r²SCAN+U+rVV10 predicts that rhombohedral Mn₃PdO₈ (space group #166) has a one-dimensional rms displacement of Mn atoms at 0 K of 0.036 Å, a one-dimensional rms displacement of Pd atoms at 0 K of 0.030 Å and a one-dimensional rms displacement of O atoms at 0 K of 0.051 Å. r²SCAN+rVV10 gives the 197Au Mössbauer spectrum of La4AuAsSe2 (space group P2/m) a quadrupolar splitting for Au of -1.44 mm/s, a main component Vzz of the EFG tensor at Au of -11.9 ×10²¹ V/m² and an asymmetry parameter η of the Au EFG tensor of 0.94. r²SCAN gives the Mössbauer hyperfine parameters of 189Os in trigonal KMnOsO₆ (space group #149) an Os quadrupole interaction eQV_zz of -20.66 mm/s, a main component Vzz of the EFG tensor at Os of -29.0 ×10²¹ V/m² and an asymmetry parameter η of the Os EFG tensor of 0.26. r²SCAN predicts that ScAg2Au (space group Pmmn) has an asymmetry parameter η of the Ag EFG tensor of 0.17. r²SCAN+rVV10 gives monoclinic Ba₄PdI₄ (space group #12) a magnetic moment per atom of 0.00 Bohr magnetons per atom. r²SCAN with HSE06 band edges gives a vanadium substitutional on tellurium in monoclinic BaTe₄O₉ (space group #15) (8f (0.11, 0.17, 0.28), growth conditions giving the lowest defect formation energy) a formation energy E_f of the defect with charge +1 for a Fermi level at the top of the valence band of -0.89 eV, a formation energy E_f of the defect with charge 0 for a Fermi level at the top of the valence band of 1.57 eV, a formation energy E_f of the defect with charge -1 for a Fermi level at the top of the valence band of 4.27 eV, a formation energy E_f of the defect with charge -2 for a Fermi level at the top of the valence band of 6.97 eV and a formation energy E_f of the defect with charge -3 for a Fermi level at the top of the valence band of 10.78 eV. r²SCAN + SOC predicts that tetragonal MnRh₁₄Cu (space group #123) has a m_orb(Mn) for M ∥ c of 0.022 Bohr magnetons and a Mn orbital moment for magnetization along the a axis of 0.030 Bohr magnetons. HSE06 + SOC predicts that holes in cubic YbB₆ (space group #221) has a highest power factor normalised by the relaxation time at 300 K of 17 ×10¹⁰ W/(m K² s) and a highest power factor normalised by the relaxation time at 600 K of 3.4 ×10¹⁰ W/(m K² s). r²SCAN with HSE06 band edges gives a lead substitutional on bismuth in tetragonal BiCuOSe (space group #129) (under the most favorable growth conditions for the defect) a formation energy E_f of the defect with charge 0 for a Fermi level at the top of the valence band of 0.52 eV and a formation energy E_f of the defect with charge -1 for a Fermi level at the top of the valence band of 0.53 eV. r²SCAN gives the Mössbauer hyperfine parameters of 197Au in tetragonal Hf₂RhAu (space group #123) a quadrupolar splitting for Au of -0.28 mm/s, a main component Vzz of the EFG tensor at Au of -2.60 ×10²¹ V/m² and an asymmetry parameter η of the Au EFG tensor of 0.00. r²SCAN+rVV10 gives AgIrBr6 (space group C2/m) an asymmetry parameter η of the Ag EFG tensor of 0.07, a main component Vzz of the EFG tensor at Ir of 11.5 ×10²¹ V/m², an asymmetry parameter η of the Ir EFG tensor of 0.26, an unsigned quadrupole coupling constant (QCC) of Ir of 227 MHz and a highest Ir NQR frequency of 115 MHz. r²SCAN + SOC gives holes in KLiSO4 (space group P31c) a highest power factor normalised by the relaxation time at 600 K of 23 ×10¹⁰ W/(m K² s) and a highest power factor normalised by the relaxation time at 900 K of 21 ×10¹⁰ W/(m K² s).